1. rock-salt PbSe in Fm-3m, interstitial Li, with the pure elements as reservoirs: HSE06 (remark: a lower state may be missing; not checked against measurements) formation energy for EF in the middle of the band gap -0.89 eV, stable charge state q at midgap EF 1 e, energy of formation for net charge +1 with the electron chemical potential at the VBM -1.25 eV
2. rhombohedral barium metatitanate in R3m, Pd_{Ti}, μi = μi(pure element) for every species: HSE06 (remark: a hybrid suits this metal reservoir poorly; not checked against measurements) formation energy for EF in the middle of the band gap 8.96 eV, stable charge state q at midgap EF -2 e, energy of formation for net charge 0 with the electron chemical potential at the VBM 9.39 eV, energy of formation for net charge -2 with the electron chemical potential at the VBM 13.12 eV
3. ordered Mg₀.₂₅Zn₀.₇₅Se in P4̄3m, Au_{Mg}, ordered alloy, chemical potentials referenced to the elemental phases: HSE06 (remark: not checked against measurements) formation energy for EF in the middle of the band gap 3.42 eV, stable charge state q at midgap EF -1 e, energy of formation for net charge +1 with the electron chemical potential at the VBM 3.46 eV, energy of formation for net charge 0 with the electron chemical potential at the VBM 3.83 eV, energy of formation for net charge -1 with the electron chemical potential at the VBM 4.74 eV
4. silicon carbodiimide nitride in Aea2, W_{Si}, μi = μi(pure element) for every species: rev-vdW-DF2 with HSE06 band edges (remark: not checked against measurements) formation energy for EF in the middle of the band gap 4.80 eV, stable charge state q at midgap EF 0.00 e